DFT results

At the rev-vdW-DF2 level, Hf(NH)Br₃ on Hf/N-terminated HfN(100) shows a length of the N–H bond in the adsorbed state of 1.02 Å.